Computed values

| Compound | Space group | Case | Theory | Remark | Result |
|---|---|---|---|---|---|
| Li2NbF6 | P-31m | - | SOGGA | doubtful: it includes the strain energy of another functional's geometry | heat of formation -2.93 eV per atom |
| CaMg14Zr | P-6m2 | neutral Zr-on-Mg antisite (next to 10 Mg and 2 Zr), 32-atom cell | r²SCAN | - | average outward movement of the atoms coordinating the defect site -0.004 Å; maximum change in position of a host atom 0.051 Å |
| BaPtBi | P63/mmc, hexagonal | (11-20)-oriented surface, 4.7 Å film | GGA-PBEsol | - | average DOS within approximately ±0.4 eV of the Fermi level 0.757 states/eV per atom |
| LaPd6Cu6 | C2/m | - | r²SCAN | - | lattice parameter a 9.946 Å; unit-cell parameter b 8.832 Å; lattice parameter c 4.992 Å |
| TiFe2Ir | F-43m, cubic | substitutional Ag impurity at the Ir site (Ag_Ir), 1 in 8 | r²SCAN | doubtful | average DOS within approximately ±0.4 eV of the Fermi level 0.477 states/eV per atom; degree of spin polarisation around E_F -16.33 %; cell spin magnetic moment 38.38 Bohr magnetons; highest spin moment of any atom 3.150 Bohr magnetons |
| V2MoAu | - | (100) slab, about 9 Å thick (on the ordered crystal's own axes) | r²SCAN | doubtful: the cells may be in different spin or electronic states, so their differences needn't come from the stated change | electron work function 4.02 eV |
| Mg4Zn4S7Se | Pm, monoclinic | substitutional Cl impurity at the S site (Cl_S) (site 5 of 7), 1 in 14 | r²SCAN | doubtful | cell spin magnetic moment 1 Bohr magnetons; highest spin moment of any atom 0.138 Bohr magnetons |
| hafnium nitride (HfN) | P63/mmc, hexagonal | substitutional Se impurity at the N site (Se_N), 1 in 24 | HSE06 | doubtful: it includes the strain energy of another functional's geometry | substitution energy E_sub 4.78 eV |
| GdCuIn | P-62m, hexagonal | (10-10)-oriented surface, 6.4 Å film | MACE-MPA-0 (machine-learned potential) | - | surface energy 1.14 J/m2 |
| In2AlSb3 | Imm2, orthorhombic | (010)-oriented surface, 20.3 Å film | HSE06 | - | theoretical minimum direct energy gap 1.244 eV |
| Mg2Sc2Au2AgZn | P-4m2, tetragonal | neutral Sc antisite on the Ag site (Sc_Ag), 32-atom cell, from the pure elements | GGA-PBEsol | - | formation energy 0.94 eV |
| CsRbLa2O4 | P-6m2, hexagonal | - | GGA-PBEsol | - | Debye temperature Θ_D from the average sound velocity 285.1 K |
| La2ZrRh4Sb3 | P-4m2, tetragonal | neutral missing Sb atom (v_Sb) (4-fold site), 30-atom cell, from the pure elements | GGA-PBEsol | - | formation energy 4.01 eV |
| Sn2Ge2Si3 | Cm | neutral Si vacancy (site 6 of 6), 42-atom cell | HSE06 | - | theoretical gap between the highest occupied and lowest unoccupied levels 0.000 eV |
| Ti2GaN MAX phase | - | substitutional Sb impurity at the Ti site (Sb_Ti), 1 in 16 | r²SCAN | - | substitution energy E_sub 5.06 eV |
| PtBiS | P213, cubic | (001)-oriented surface, 12.6 Å film | r²SCAN+SOC | doubtful: it includes the strain energy of another functional's geometry | surface energy 0.39 J/m2 |